Simulation summary

Q: What does PBE0-D3(BJ)//ωB97X-D3(BJ) give for the gas-phase dissociative electron attachment e⁻ + Fe(CO)(NO)2 → Fe(NO)2⁻ + CO (remark: not checked against measurements)?
A: The 0 K thermochemical threshold energy is -0.44 eV.

Q: What does r²SCAN-D4//ωB97X-D3(BJ) give for the gas-phase dissociative electron attachment e⁻ + Sc(OH)(OiPr)2 → Sc(OiPr)2⁻ + OH (remark: not checked against measurements)?
A: The 0 K thermochemical threshold energy is 4.74 eV.

Q: What does B2GP-PLYP-D3(BJ)//ωB97X-D3(BJ) give for the gas-phase ion-pair formation e⁻ + GeH(NMe2)2 → GeH(NMe2)⁻ + NMe2⁺ (rearranged) + e⁻ (remark: not checked against measurements)?
A: The 0 K thermochemical threshold energy is 6.84 eV.

Task: estimate the ωB97M-V//ωB97X-D3(BJ) result for the gas-phase dissociative electron attachment e⁻ + Ti(OMe)4(SMe2) → Ti(OMe)3(SMe2) + OCH3⁻ (remark: not checked against measurements).
Answer: 0 K thermochemical threshold energy 2.29 eV

Q: What does CCSD(T)//ωB97X-D3(BJ) give for the gas-phase dissociative electron attachment e⁻ + FeCpH(CO) → FeCp(CO)⁻ + H (remark: not checked against measurements; some of this molecule's thresholds have a large triples correction)?
A: The 0 K thermochemical threshold energy is 1.61 eV.

Q: What does CCSD(T)//ωB97X-D3(BJ) give for the gas-phase dissociative electron attachment e⁻ + WCl5(NH2) → WCl4(NH2) + Cl⁻ (remark: not checked against measurements; some of this molecule's thresholds have a large triples correction)?
A: The 0 K thermochemical threshold energy is -1.59 eV.

Task: estimate the PBE0-D3(BJ)//ωB97X-D3(BJ) result for the gas-phase dissociative electron attachment e⁻ + LaCl2(NEt2) → LaCl(NEt2)⁻ (rearranged) + Cl (remark: not checked against measurements).
Answer: 0 K thermochemical threshold energy 4.48 eV

Q: What does CCSD(T)//ωB97X-D3(BJ) give for the gas-phase ion-pair formation e⁻ + Ni(MeCp)F → NiF⁻ + MeCp⁺ + e⁻ (remark: not checked against measurements; a ground state's spin is unsure; an electronic state is unsure)?
A: The 0 K thermochemical threshold energy is 10.66 eV.

Q: What does ωB97M-V//ωB97X-D3(BJ) give for the gas-phase dissociative ionization e⁻ + Se(OH)(OtBu) → Se(OtBu) + OH⁺ + 2 e⁻ (remark: not checked against measurements)?
A: The 0 K thermochemical threshold energy is 15.81 eV.

Task: estimate the r²SCAN-D4//ωB97X-D3(BJ) result for the gas-phase ion-pair formation e⁻ + AsH2(NMe2) → AsH2⁻ + NMe2⁺ (rearranged) + e⁻ (remark: not checked against measurements).
Answer: 0 K thermochemical threshold energy 6.85 eV

Task: estimate the ωB97M-V//ωB97X-D3(BJ) result for the gas-phase dissociative ionization e⁻ + InMe(NMe2) → InMe + NMe2⁺ (rearranged) + 2 e⁻ (remark: not checked against measurements).
Answer: 0 K thermochemical threshold energy 6.78 eV

Task: estimate the CCSD(T)//ωB97X-D3(BJ) result for the gas-phase dissociative ionization e⁻ + AlCl2(OPh) → AlCl2⁺ + OPh + 2 e⁻ (remark: not checked against measurements).
Answer: 0 K thermochemical threshold energy 12.04 eV

Q: What does CCSD(T)//ωB97X-D3(BJ) give for the gas-phase ion-pair formation e⁻ + AsMe2(OSiMe3) → AsMe(OSiMe3)⁺ + CH3⁻ + e⁻ (remark: not checked against measurements)?
A: The 0 K thermochemical threshold energy is 9.79 eV.

Q: What does ωB97M-V//ωB97X-D3(BJ) give for the gas-phase ion-pair formation e⁻ + Sc(NMe2)3 → Sc(NMe2)2⁺ + NMe2⁻ + e⁻ (remark: not checked against measurements)?
A: The 0 K thermochemical threshold energy is 8.55 eV.

Q: What does PBE0-D3(BJ)//ωB97X-D3(BJ) give for the gas-phase dissociative ionization e⁻ + YEt2(OH) → YEt(OH) + C2H5⁺ + 2 e⁻ (remark: not checked against measurements)?
A: The 0 K thermochemical threshold energy is 10.72 eV.

Q: What does r²SCAN-D4//ωB97X-D3(BJ) give for the gas-phase dissociative electron attachment e⁻ + Pt(OH)(dmap) → Pt(OH)⁻ + dmap (dmap: 1-dimethylamino-2-propoxo) (remark: not checked against measurements)?
A: The 0 K thermochemical threshold energy is 2.21 eV.

Task: estimate the CCSD(T)//ωB97X-D3(BJ) result for the gas-phase dissociative electron attachment e⁻ + GaPhCl2 → GaCl2⁻ + Ph (remark: not checked against measurements).
Answer: 0 K thermochemical threshold energy 0.69 eV

Q: What does B2GP-PLYP-D3(BJ)//ωB97X-D3(BJ) give for the gas-phase dissociative ionization e⁻ + Ti(OtBu)4 → Ti(OtBu)3 + OtBu⁺ (rearranged) + 2 e⁻ (remark: not checked against measurements)?
A: The 0 K thermochemical threshold energy is 10.27 eV.

Q: What does B2GP-PLYP-D3(BJ)//ωB97X-D3(BJ) give for the gas-phase dissociative ionization e⁻ + CoCp(CO)(SMe2) → CoCp(CO) + Me2S⁺ + 2 e⁻ (remark: not checked against measurements; the double hybrid and the other functionals disagree; a ground state's spin is unsure)?
A: The 0 K thermochemical threshold energy is 10.18 eV.

Q: What does B2GP-PLYP-D3(BJ)//ωB97X-D3(BJ) give for the gas-phase dissociative electron attachment e⁻ + ScH(OiPr)2 → ScH(OiPr) + OiPr⁻ (remark: not checked against measurements)?
A: The 0 K thermochemical threshold energy is 3.47 eV.

Task: estimate the B2GP-PLYP-D3(BJ)//ωB97X-D3(BJ) result for the gas-phase dissociative ionization e⁻ + Ir(iPr-amd)(C2H4) → Ir(iPr-amd) + C2H4⁺ + 2 e⁻ (iPr-amd: N,N'-diisopropylacetamidinato) (remark: not checked against measurements).
Answer: 0 K thermochemical threshold energy 12.92 eV

Q: What does B2GP-PLYP-D3(BJ)//ωB97X-D3(BJ) give for the gas-phase ion-pair formation e⁻ + W(CO)4(NCMe) → W(CO)3(NCMe)⁻ (rearranged) + CO⁺ + e⁻ (NCMe: acetonitrile) (remark: not checked against measurements)?
A: The 0 K thermochemical threshold energy is 13.93 eV.

Task: estimate the PBE0-D3(BJ)//ωB97X-D3(BJ) result for the gas-phase ion-pair formation e⁻ + Mo(NCMe)2 → Mo(NCMe)⁻ + MeCN⁺ + e⁻ (NCMe: acetonitrile) (remark: not checked against measurements; a ground state's spin is unsure).
Answer: 0 K thermochemical threshold energy 12.98 eV

Q: What does B2GP-PLYP-D3(BJ)//ωB97X-D3(BJ) give for the gas-phase dissociative electron attachment e⁻ + NiF(iPr-amd) → NiF + iPr-amd⁻ (iPr-amd: N,N'-diisopropylacetamidinato) (remark: not checked against measurements)?
A: The 0 K thermochemical threshold energy is 1.70 eV.

Q: What does B2GP-PLYP-D3(BJ)//ωB97X-D3(BJ) give for the gas-phase dissociative ionization e⁻ + GaCl2(NiPr2) → GaCl(NiPr2)⁺ + Cl + 2 e⁻ (remark: not checked against measurements)?
A: The 0 K thermochemical threshold energy is 10.81 eV.

Task: estimate the PBE0-D3(BJ)//ωB97X-D3(BJ) result for the gas-phase ion-pair formation e⁻ + ZrH(iPr)3 → ZrH(iPr)2⁺ (rearranged) + iPr⁻ + e⁻ (remark: not checked against measurements).
Answer: 0 K thermochemical threshold energy 8.20 eV

Task: estimate the PBE0-D3(BJ)//ωB97X-D3(BJ) result for the gas-phase dissociative ionization e⁻ + Hf(vinyl)(NMe2)3 → Hf(vinyl)(NMe2)2⁺ + NMe2 + 2 e⁻ (remark: not checked against measurements).
Answer: 0 K thermochemical threshold energy 9.43 eV

Q: What does ωB97M-V//ωB97X-D3(BJ) give for the gas-phase dissociative ionization e⁻ + ScCl2(NHtBu) → ScCl2⁺ + NHtBu + 2 e⁻ (remark: not checked against measurements)?
A: The 0 K thermochemical threshold energy is 11.30 eV.

Task: estimate the PBE0-D3(BJ)//ωB97X-D3(BJ) result for the gas-phase dissociative electron attachment e⁻ + Ge(Me-amd)2 → Ge(Me-amd)⁻ (rearranged) + Me-amd (Me-amd: N,N'-dimethylacetamidinato) (remark: not checked against measurements).
Answer: 0 K thermochemical threshold energy 2.93 eV

Q: What does ωB97M-V//ωB97X-D3(BJ) give for the gas-phase dissociative ionization e⁻ + TiF(NMe2) → TiF + NMe2⁺ (rearranged) + 2 e⁻ (remark: not checked against measurements)?
A: The 0 K thermochemical threshold energy is 9.20 eV.

Task: estimate the r²SCAN-D4//ωB97X-D3(BJ) result for the gas-phase dissociative electron attachment e⁻ + IrCp(CO)(NCMe) → Ir(CO)(NCMe)⁻ (rearranged) + Cp (NCMe: acetonitrile) (remark: not checked against measurements).
Answer: 0 K thermochemical threshold energy 1.37 eV

Task: estimate the PBE0-D3(BJ)//ωB97X-D3(BJ) result for the gas-phase dissociative ionization e⁻ + MgCp2(NH3) → MgCp(NH3) + Cp⁺ + 2 e⁻ (remark: not checked against measurements).
Answer: 0 K thermochemical threshold energy 11.49 eV